DFT results

At the r2SCAN+rVV10 level, Fm-3m NaF(100) on Pnma YCuS2(100) shows a separation work of 0.491 J/m^2, a smallest cross-interface atomic separation of 2.17 angstrom and an interfacial dipole energy of -2.26 eV.
At the r2SCAN+rVV10 level, P42/mnm MgF2(110) on P42/mnm SnO2(100) shows a separation work of 0.767 J/m^2, a smallest cross-interface atomic separation of 1.96 angstrom and an interfacial dipole energy of -0.0607 eV.
At the r2SCAN+rVV10 level, a zirconium ditelluride (0001)/rhombohedral alumina(01-12) junction, lattice match 2 (remark: this method failed a lab check: work of separation) shows a separation work of 0.390 J/m^2.
At the r2SCAN+rVV10 level, a molybdenum mononitride (10-11)/tungsten diboride (10-12) junction shows a separation work of 3.87 J/m^2, a smallest cross-interface atomic separation of 1.92 angstrom and a contact potential difference Φ(MoN) − Φ(WB2) of -0.917 eV.
According to r2SCAN+rVV10, a hexagonal cobalt(0001)/hafnium carbide (100) junction, lattice match 2 has a separation work of 3.02 J/m^2, a smallest cross-interface atomic separation of 1.97 angstrom and a contact potential difference Φ(Co) − Φ(HfC) of 0.787 eV.
At the r2SCAN+rVV10 level, a PaIr3(100)/strontium titanate (100) junction (remark: this method failed a lab check: work of separation) shows a separation work of 2.88 J/m^2.
At the r2SCAN+rVV10 level, R-3m RbSmS2(10-11) on Pnma Sb2Se3(101) shows a separation work of 0.478 J/m^2, a smallest cross-interface atomic separation of 2.44 angstrom and an interfacial dipole energy of -1.65 eV.
At the r2SCAN+rVV10 level, Fm-3m NaCl(100) on Pm-3m ScF3(100) shows a separation work of 0.420 J/m^2, a smallest cross-interface atomic separation of 2.25 angstrom and an interfacial dipole energy of -1.98 eV.
According to r2SCAN+rVV10, Fd-3m ZnCr2O4(111) on 4H SiC(10-10) has a separation work of 2.63 J/m^2, a smallest cross-interface atomic separation of 1.58 angstrom and an interfacial dipole energy of -0.644 eV.
At the r2SCAN+rVV10 level, a terbium(0001)/terbium monotelluride (100) junction shows a separation work of 1.65 J/m^2, a smallest cross-interface atomic separation of 3.13 angstrom and a contact potential difference Φ(Tb) − Φ(TbTe) of 0.0712 eV.
At the r2SCAN+rVV10 level, a lead chlorofluoride (001)/bismuth oxyiodide (001) junction, lattice match 2 shows a separation work of 0.188 J/m^2, a smallest cross-interface atomic separation of 3.60 angstrom and an interfacial dipole energy of 0.0725 eV.
At the r2SCAN+rVV10 level, a sodium chloride (100)/potassium tetrachloroplatinate (111) junction shows a separation work of 0.173 J/m^2, a smallest cross-interface atomic separation of 2.65 angstrom and an interfacial dipole energy of -0.291 eV.
According to r2SCAN+rVV10, Zr(0001) on ZrO2-ended BaZrO3(001) (cubic perovskite structure) (remark: this method failed a lab check: a work of adhesion's change between two substrates) has an ideal work of separation (W_sep) of 1.94 J/m^2, a work of adhesion W_ad (at most 2γ_metal) of 1.94 J/m^2 and a wetting angle of 90.4 °.
At the r2SCAN+rVV10 level, a rhodium(110)/cubic zinc sulfide (110) junction (remark: this method failed a lab check: work of separation) shows a separation work of 2.38 J/m^2.
According to r2SCAN+rVV10, Ia-3 Lu2O3(110) on Fm-3m Rb2PtCl6(110) has a separation work of 0.371 J/m^2, a smallest cross-interface atomic separation of 2.82 angstrom and an interfacial dipole energy of -0.174 eV.
At the r2SCAN+rVV10 level, Pm-3m VTc(100) on Pnma SrSnO3(010) (remark: this method failed a lab check: work of separation) shows a separation work of 3.61 J/m^2.
According to r2SCAN+rVV10, Fm-3m Ir(100) on Pm-3m FeCo(110), fit 2 has a separation work of 5.41 J/m^2, a smallest cross-interface atomic separation of 2.38 angstrom and a contact potential difference Φ(Ir) − Φ(FeCo) of 0.709 eV.
At the r2SCAN+rVV10 level, a cubic zinc sulfide (110)/gadolinium tantalate (001) junction, lattice match 3 shows a separation work of 0.709 J/m^2, a smallest cross-interface atomic separation of 1.95 angstrom and an interfacial dipole energy of 0.402 eV.
At the r2SCAN+rVV10 level, an indium(101)/Hf-terminated strontium hafnate (101) stack (remark: this method failed a lab check: a work of adhesion's change between two substrates) shows an ideal work of separation (W_sep) of 0.750 J/m^2, a work of adhesion W_ad (at most 2γ_metal) of 0.751 J/m^2 and a wetting angle of 63.0 °.
According to r2SCAN+rVV10, F-43m InP(110) on Fm-3m Li2Se(110) has a separation work of 1.13 J/m^2, a smallest cross-interface atomic separation of 2.51 angstrom and an interfacial dipole energy of 0.937 eV.
At the r2SCAN+rVV10 level, a rubidium iodide (100)/RbTmO2(0001) junction, lattice match 3 shows a separation work of 0.112 J/m^2, a smallest cross-interface atomic separation of 3.94 angstrom and an interfacial dipole energy of 0.0298 eV.
At the r2SCAN+rVV10 level, a tungsten disilicide (001)/strontium sulfide (100) junction (remark: this method failed a lab check: work of separation) shows a separation work of 0.771 J/m^2.
According to r2SCAN+rVV10, a vanadium nitride (100)/SrAg5(10-10) junction has a separation work of 1.31 J/m^2, a smallest cross-interface atomic separation of 2.30 angstrom and a contact potential difference Φ(VN) − Φ(SrAg5) of 0.504 eV.
According to r2SCAN+rVV10, a titanium nitride (100)/copper gallium oxide (01-12) junction (remark: this method failed a lab check: work of separation) has a separation work of 1.80 J/m^2.
According to r2SCAN+rVV10, a lead iodide (0001) [4H polytype]/Ba3Nb2O8(0001) junction has a separation work of 0.213 J/m^2, a smallest cross-interface atomic separation of 3.64 angstrom and an interfacial dipole energy of 0.251 eV.
According to r2SCAN+rVV10, P63/m Ca5P3O12F(10-11) on P4mm PbTiO3(100) has a separation work of 1.10 J/m^2, a smallest cross-interface atomic separation of 1.98 angstrom and an interfacial dipole energy of -0.151 eV.
According to r2SCAN+rVV10, a gallium arsenide (111)B/Zn3Mo2O9(001) junction has a separation work of 0.870 J/m^2, a smallest cross-interface atomic separation of 1.86 angstrom and an interfacial dipole energy of 1.19 eV.
According to r2SCAN+rVV10, a tantalum disulfide (0001)/nickel monosilicide (111) junction has a separation work of 1.73 J/m^2, a smallest cross-interface atomic separation of 2.09 angstrom and a contact potential difference Φ(TaS2) − Φ(NiSi) of 1.58 eV.
At the r2SCAN+rVV10 level, a zirconium nitride (100)/DyNiSb(100) junction (remark: this method failed a lab check: work of separation) shows a separation work of 2.09 J/m^2.
At the r2SCAN+rVV10 level, a rhenium(0001)/hafnium nitride (001) stack shows an ideal work of separation (W_sep) of 3.53 J/m^2, a work of adhesion W_ad (at most 2γ_metal) of 3.53 J/m^2, a wetting angle of 84.1 ° and an interfacial distance of 2.39 angstrom.
At the r2SCAN+rVV10 level, an iridium(110)/copper(111) junction, lattice match 4 shows a separation work of 4.21 J/m^2, a smallest cross-interface atomic separation of 2.44 angstrom and a contact potential difference Φ(Ir) − Φ(Cu) of 0.153 eV.
At the r2SCAN+rVV10 level, a potassium fluoride (100)/SrN2O6(110) junction, lattice match 2 shows a separation work of 0.316 J/m^2, a smallest cross-interface atomic separation of 2.34 angstrom and an interfacial dipole energy of -1.21 eV.